According to r2SCAN, Cu2MnSb [P4/mmm] has a mean net atomic charge of Cu from Bader analysis of -0.13 e, a mean net atomic charge of Mn from Bader analysis of 0.67 e and a mean net atomic charge of Sb from Bader analysis of -0.41 e.
According to r2SCAN, HfRhAl5 [P4/mmm] has a formation enthalpy of -0.63 eV per atom.
According to r²SCAN+U, Ca₅Cr₃O₁₃ [P1] has an elastic stiffness constant C11 of 140 GPa, an elastic stiffness constant C12 of 64.2 GPa, an elastic stiffness constant C13 of 66.3 GPa, an elastic stiffness constant C22 of 104 GPa, an elastic stiffness constant C23 of 36.7 GPa and an elastic stiffness constant C33 of 98.4 GPa.
At the r2SCAN level, SrCa₃Au [Pm-3m] shows a minimum calcium–gold bond distance d_min of 2.93 Å and a minimum strontium–calcium bond distance d_min of 4.14 Å.
At the r2SCAN level, V₂Ru₅P [Pbam] shows an imaginary part of the dielectric constant due to interband transitions at 0.5 eV of 31, an imaginary part of the dielectric constant due to interband transitions at 0.75 eV of 47, an imaginary part of the dielectric constant due to interband transitions at 1 eV of 44, an imaginary part of the dielectric constant due to interband transitions at 1.25 eV of 46, an imaginary part of the dielectric constant due to interband transitions at 1.5 eV of 55 and an imaginary part of the dielectric constant due to interband transitions at 2 eV of 47.
According to r2SCAN, Ni₂Sn₅ [C2/c] has a ρλ along the worst axis of 21.3 ×10⁻¹⁶ Ω m².
At the r²SCAN+rVV10 level, TlAgPuBr₆ [P-31c] shows a hole effective mass m_h* in the (001) plane of 1.5 m0 and a hole mass parallel to the c-axis of 1.4 m0.
At the r²SCAN+rVV10 level, C15H17N3O4 [P-1] shows a mean net atomic charge of C from Bader analysis of 0.43 e, a mean net atomic charge of H from Bader analysis of 0.14 e, a mean net atomic charge of O from Bader analysis of -1.21 e and a mean net atomic charge of N from Bader analysis of -1.34 e.
At the r2SCAN level, Ag2GeO4 [Fddd] shows a number of electrons in occupied 2p states per O atom of 5.0 and a band center ε_2p − E_VBM of occupied O states of -3.39 eV.
According to r2SCAN, Ni5ZnGa2 [Cmmm] has a main component V_zz of the EFG tensor at Zn of -3.91 ×10²¹ V/m², an EFG asymmetry (Zn) of 0.87, a magnitude of C_Q(Zn) of 11.5 MHz, a position of the highest-frequency peak in the zinc NQR spectrum of 3.12 MHz, a main component V_zz of the EFG tensor at Ga of 0.78 ×10²¹ V/m² and an EFG asymmetry (Ga) of 0.02.
According to r2SCAN, Sr₂RhAu [P2₁/m] (remark: metallic, and in good metals electrons carry most of the heat) has a B/G of 2.09, a speed of sound (longitudinal) of 3.13 km/s, a transverse wave speed c_T of 1.70 km/s, a Debye sound velocity v_D of 1.89 km/s, a θ_D of 187 K and an amorphous limit of the lattice thermal conductivity of 0.40 W/m·K.
At the r2SCAN level, cupric molybdate-III shows a number of electrons in occupied 3d states per Cu atom of 9.2, a band center ε_3d − E_VBM of occupied Cu states of -1.99 eV, a number of electrons in occupied 4d states per Mo atom of 3.4, a band center ε_4d − E_VBM of occupied Mo states of -4.79 eV, a number of electrons in occupied 2p states per O atom of 4.8 and a band center ε_2p − E_VBM of occupied O states of -3.35 eV.
According to r2SCAN, Ti5ZnAl2 [I4/mmm] has an elastic stiffness constant C11 of 169 GPa, an elastic stiffness constant C12 of 58.7 GPa, an elastic stiffness constant C13 of 75.7 GPa, an elastic stiffness constant C33 of 92.4 GPa, an elastic stiffness constant C44 of 96.0 GPa and an elastic stiffness constant C66 of 78.5 GPa.
At the r2SCAN level, BaBePH [P3m1] shows an energy offset between the first and second valence bands of 0.20 eV.
According to r2SCAN, LaPd₂Au₁₀ [Fmmm] has a magnitude of C_Q(Pd) of 103 MHz and a position of the highest-frequency peak in the palladium NQR spectrum of 27.7 MHz.
According to r2SCAN, PmAsO₄ [I4₁/amd] has a number of electrons in occupied 5d states per Pm atom of 1.1, a band center ε_5d − E_VBM of occupied Pm states of -2.59 eV, a number of electrons in occupied 4s states per As atom of 0.6, a band center ε_4s − E_VBM of occupied As states of -7.74 eV, a number of electrons in occupied 4p states per As atom of 1.2 and a band center ε_4p − E_VBM of occupied As states of -4.24 eV.
At the r²SCAN+rVV10 level, InSbTe₂ [R3m] shows a bulk modulus K of 26 GPa.
According to HSE06, Na₂C₆O₄Br₂·4H₂O [P-1] has a calculated energy band gap of 2.34 eV.
At the r2SCAN level, Sc₆Al₂N [Fm-3m] shows a mean net atomic charge of Sc from Bader analysis of 1.27 e, a mean net atomic charge of Al from Bader analysis of -2.37 e and a mean net atomic charge of N from Bader analysis of -2.13 e.
At the r2SCAN level, Sc₆Pt₂S [P2₁/c] shows a ρλ along the worst axis of 42.3 ×10⁻¹⁶ Ω m² and a spin polarisation of the current of -17 %.
According to r2SCAN, Sc8As4S3 [C2/m] has a Fermi-level DOS projected onto Sc 3d orbitals (per eV per Sc atom) of 0.75, a Fermi-level DOS projected onto As 4s orbitals (per eV per As atom) of 0.003, a Fermi-level DOS projected onto As 4p orbitals (per eV per As atom) of 0.070 and a Fermi-level DOS projected onto S 3p orbitals (per eV per S atom) of 0.059.
At the r2SCAN level, Mg3Pt2Cu [Cmmm] shows a real permittivity ε′ at 633 nm of -14 and an ε_2 at 633 nm of 12.
According to r2SCAN, Sc₂PtAu [Amm2] has a CIELAB lightness of 76, a CIELAB a* of 1, a b* (CIELAB color) of 8 and a C* value in CIELAB color space of 8.
At the r2SCAN level, ScCoSi₂ [Pnma] shows a minimum cobalt–silicon bond distance d_min of 2.30 Å and a minimum scandium–cobalt bond distance d_min of 2.70 Å.
According to r²SCAN+U+rVV10, Rb₂CuBr₂Cl₂ [Cmce] has a total magnetic moment per atom of 0.00 μ_B/atom.
According to HSE06, Na2CeCu2Se4 [C2/m] has a calculated energy band gap of 1.03 eV.
According to r2SCAN, Cu₆VWSe₈ [F-43m] has a local magnetic moment on V of 0.96 μB and a local magnetic moment on W of 0.03 μB.
According to r2SCAN, In₅S₈ [F-43m] has a Fermi-level DOS projected onto In 5s orbitals (per eV per In atom) of 0.001, a Fermi-level DOS projected onto In 5p orbitals (per eV per In atom) of 0.012 and a Fermi-level DOS projected onto S 3p orbitals (per eV per S atom) of 0.84.
According to r2SCAN, Sc4RhZnGa2 [R-3m] has a main component V_zz of the EFG tensor at Rh of 2.51 ×10²¹ V/m², an EFG asymmetry (Rh) of 0.00, a main component V_zz of the EFG tensor at Zn of -1.09 ×10²¹ V/m², an EFG asymmetry (Zn) of 0.00, a magnitude of C_Q(Zn) of 3.23 MHz and a position of the highest-frequency peak in the zinc NQR spectrum of 0.968 MHz.
At the r2SCAN level, FeCoGe4 [Cmmm] shows a d ln μ/d ln V of the magnetic moment μ of 1.77 and a bulk modulus (K) of 116 GPa.
At the r2SCAN level, AlF3 [P4/mbm] shows a Bader volume averaged over Al sites of 3.0 Å^3 and a Bader volume averaged over F sites of 13.9 Å^3.
At the r²SCAN+rVV10 level, C₁₄H₃₀N₄O₁₀ [P-1] shows a modulus of rigidity (G) of 7.4 GPa, a tensile modulus of 19.7 GPa, a Poisson's ratio σ of 0.33, a density ρ of 1.39 g cm⁻³, a bulk modulus (K) of 17.5 GPa and an A^U of 2.5.